formula  case  method  remark  XPS chemical shift of Ta 4f7/2 vs. Ta bonded to 5 Cl in TaCl5(g) [eV]
(0001) face of hexagonal-phase La2O3 after hydroxylation, with OH at an areal density of 10.0 nm⁻²  Ta atom (in Cl4Ta; bonded to 4 Cl, and to O of the surface) of the adsorbed product of the step O-H* + TaCl5 → O-TaCl4* + HCl, surface coverage 0.83 nm⁻²  HSE06 ΔSCF on r2SCAN+rVV10 geometries  not checked against measurements; one of several forms of this termination; the surface is metastable, as it has a lower form; the product may have lower forms; a little less sure, as it converged slowly; less sure for a transition metal in a compound  -2.73